formula	space group	theory	result
Cs2Zn(SO4)2·6H2O	P21/c	DFT (r2SCAN)	band gap pressure coefficient 173 meV/GPa; calculated bandgap volume deformation potential αV -4.65 eV; calculated hydrostatic deformation potential of the lowest direct gap (dE/d ln V) -4.69 eV; bulk modulus 26.9 GPa
CCl4	P21/c	r2SCAN+rVV10	band gap pressure coefficient -157 meV/GPa; calculated bandgap volume deformation potential αV 1.32 eV; calculated hydrostatic deformation potential of the lowest direct gap (dE/d ln V) 1.05 eV; bulk modulus 8.4 GPa
RbBS2	R-3c, rhombohedral	r2SCAN+rVV10	band gap pressure coefficient -42.3 meV/GPa; calculated bandgap volume deformation potential αV 0.75 eV; calculated hydrostatic deformation potential of the lowest direct gap (dE/d ln V) 0.75 eV; bulk modulus 17.6 GPa
C12H8Cl2N4Ni	P21/c	r2SCAN+rVV10	band gap pressure coefficient 49.8 meV/GPa; calculated bandgap volume deformation potential αV -0.53 eV; calculated hydrostatic deformation potential of the lowest direct gap (dE/d ln V) -0.64 eV; log-log slope of magnetic moment versus volume 0.03; bulk modulus 10.7 GPa